Simulation summary

| Crystal | Symmetry | Case | Functional | Remark | Result |
|---|---|---|---|---|---|
| Ca1 Mg1 O4 | P2_1/c, no. 14 | - | PBEsol | - | Ca–neighbour distance averaged over the 6 closest atoms 2.326 angstrom |
| orthorhombic iron tetraboride | - | - | r2SCAN | - | density of electronic states g(E) within roughly 0.2 eV on either side of the Fermi level 0.342 states/eV per atom |
| ordered Na0.5Li0.5Ta0.5Nb0.5O3 | C2, no. 5 | - | SevenNet-l3i5 (machine-learned potential) | doubtful: the cell and its end members may not have kept one structure | enthalpy of mixing ΔH_mix from the C2 end members Li2TaNbO6 and Na2TaNbO6 -2.733 meV atom⁻¹ |
| Ga4 Mo3 Ti3 | Amm2, no. 38 | - | PW91 | - | density of electronic states g(E) within roughly 0.4 eV on either side of the Fermi level 0.507 states/eV per atom |
| Mo1 Os1 | P-6m2, no. 187 | - | PBEsol | - | a 2.749 angstrom; lattice constant c 4.440 angstrom; ρ 16.35 g/cm^3; avg. NN distance r_NN 2.729 angstrom; smallest interatomic separation 2.729 angstrom |
| Au3 Co1 Cu2 Sn6 | P-3m1, no. 164 | - | PET-OMat-S (machine-learned potential) | - | V/N 21.0 Å^3/atom |
| Hf1 O8 Sn3 | Pmmm, no. 47 | neutral V_Sn defect (site 3 of 3), 24-atom supercell | PBE | - | total magnetic moment per cell 3.977 μB; largest on-site spin moment 0.510 μB |
| ordered In0.5Ga1.5S3 | R3, no. 146 | neutral In_i defect, 30-atom supercell | r2SCAN | doubtful | total magnetic moment per cell 0.375 μB; largest on-site spin moment 0.040 μB |